With SevenNet-l3i5 (machine-learned potential), we obtain for Sc3GaO (space group Cmcm) (remark: without LO-TO splitting) a highest phonon wavenumber at q = 0 (without LO–TO splitting) of 323 1/cm.
With PBEsol, we obtain for CaMn4Ge6 (space group I-42m) (remark: without LO-TO splitting) a highest phonon wavenumber at q = 0 (without LO–TO splitting) of 374 1/cm.
With PET-OMAD-S (machine-learned potential), we obtain for V7W2Mo2 (space group C2/m) (remark: without LO-TO splitting) a highest phonon wavenumber at q = 0 (without LO–TO splitting) of 287 1/cm.
Calculations on Bi2AsS (space group R-3m) with PET-OMat-S (machine-learned potential) (remark: without LO-TO splitting) yield a highest phonon wavenumber at q = 0 (without LO–TO splitting) of 180 1/cm.
With SevenNet-0 (machine-learned potential), we obtain for La2PtSi2 (space group C2/m) (remark: without LO-TO splitting) a highest phonon wavenumber at q = 0 (without LO–TO splitting) of 397 1/cm.
Calculations on In8Al (space group I4/mmm) with PBEsol (remark: without LO-TO splitting) yield a highest phonon wavenumber at q = 0 (without LO–TO splitting) of 148 1/cm.
With SevenNet-0 (machine-learned potential), we obtain for Cr2WMoN4 (space group P-6m2) (remark: without LO-TO splitting) a highest phonon wavenumber at q = 0 (without LO–TO splitting) of 544 1/cm.
With PBEsol, we obtain for Pt2Cu5Ge (space group Pbam) (remark: without LO-TO splitting) a highest phonon wavenumber at q = 0 (without LO–TO splitting) of 233 1/cm.
Calculations on Pd6Cu5Ge (space group Cmmm) with PBEsol (remark: without LO-TO splitting) yield a highest phonon wavenumber at q = 0 (without LO–TO splitting) of 241 1/cm.
With PBEsol, we obtain for KTaN2 (space group I-42d) (remark: without LO-TO splitting) a highest phonon wavenumber at q = 0 (without LO–TO splitting) of 1023 1/cm.
Calculations on V4AuAsN2 (space group P-6m2) with PBEsol (remark: without LO-TO splitting) yield a highest phonon wavenumber at q = 0 (without LO–TO splitting) of 620 1/cm.
With PBEsol, we obtain for Ti5FeN6 (space group C2/m) (remark: not the ground state; without LO-TO splitting) a highest phonon wavenumber at q = 0 (without LO–TO splitting) of 620 1/cm.
Calculations on In4GaAs3Sb2 (space group R3m) with MACE-MPA-0 (machine-learned potential) (remark: without LO-TO splitting) yield a highest phonon wavenumber at q = 0 (without LO–TO splitting) of 207 1/cm.
Calculations on MgIrZn2 (space group I4/mmm) with PBEsol (remark: without LO-TO splitting) yield a highest phonon wavenumber at q = 0 (without LO–TO splitting) of 302 1/cm.
With PBEsol, we obtain for TiCo6Al5 (space group Cmmm) (remark: without LO-TO splitting) a highest phonon wavenumber at q = 0 (without LO–TO splitting) of 402 1/cm.
With r²SCAN, we obtain for InAl2C (space group P63/mmc) (remark: without LO-TO splitting) a highest phonon wavenumber at q = 0 (without LO–TO splitting) of 573 1/cm.